Q: What does GGA-PBEsol give for Hf substituting for Zr (15-fold site) in Zr3AlC (Cmcm) (1 in 18)?
A: The density of states within about 0.4 eV of the Fermi level is 0.707 states/eV per atom.

Q: What does r²SCAN give for Pd2AuZn3 (P4/mmm)?
A: The density of states within about 0.4 eV of the Fermi level is 0.287 states/eV per atom.

Task: estimate the rVV10 result for a neutral tellurium self-interstitial in TiMo3S6Te2 (No. 1) (24-atom cell) (remark: doubtful: the cells may differ in a second way, such as a distortion that only some of them made, so their differences needn't come from the stated change).
Answer: density of states within about 0.4 eV of the Fermi level 0.395 states/eV per atom

Task: estimate the GGA-PBEsol result for a cadmium atom occupying a gallium lattice site in MgPd2Ga (No. 123) (1 in 8).
Answer: density of states within about 0.4 eV of the Fermi level 0.396 states/eV per atom

Q: What does r²SCAN give for a neutral La vacancy (14-fold site) in La6CoTe2 (P31m) (27-atom cell)?
A: The density of states within about 0.4 eV of the Fermi level is 1.034 states/eV per atom.

Task: estimate the rev-vdW-DF2 result for the neutral silicon vacancy in Sc4Si3 (No. 220) (28-atom cell).
Answer: density of states within about 0.4 eV of the Fermi level 0.735 states/eV per atom

Q: What does HISS give for the neutral vanadium vacancy (site 1 of 7) in V15W (No. 65) (32-atom cell)?
A: The density of states within about 0.4 eV of the Fermi level is 1.101 states/eV per atom.

Task: estimate the HSE06 result for a cadmium atom occupying an iridium lattice site (12-fold site) in Ir3Si (No. 140) (16.7% Cd).
Answer: density of states within about 0.4 eV of the Fermi level 0.378 states/eV per atom